{"formula": "GaAs/InP, pseudomorphic on In0.875Ga0.125P(001)", "xc": "HSE06 with spin–orbit coupling", "conduction band offset of InP with respect to GaAs [eV]": 0.0514, "valence band offset of GaAs with respect to InP [eV]": 0.509, "calculated energy gap of GaAs [eV]": 0.839, "calculated energy gap of InP [eV]": 1.40, "experiment": "the interface of InP with GaAs: conduction band offset 0.43 eV (in size)"}
{"formula": "orthorhombic CaZrO3 (001) with a 413 MAX phase AlTi4N3 (0001) overlayer", "xc": "r2SCAN+rVV10", "minimum distance across the interface d_min [Å]": 2.02, "interface dipole [eV]": 2.67}
{"formula": "cubic Yb (111) with a cubic LaTe (100) overlayer", "xc": "r2SCAN+rVV10", "work of separation W_sep [J/m2]": 1.06, "minimum distance across the interface d_min [Å]": 3.27}
{"formula": "fcc Al (100) on tetragonal HfO2 (100), lattice match 4", "xc": "r2SCAN+rVV10 with HSE06 band edges", "remark": "this method failed a lab check: a barrier's change between two metals on one substrate", "n-type SBH [eV]": 1.53, "p-type SBH [eV]": 4.78, "experiment": "Al on HfO2: Schottky barrier for electrons 1.28 eV (film)"}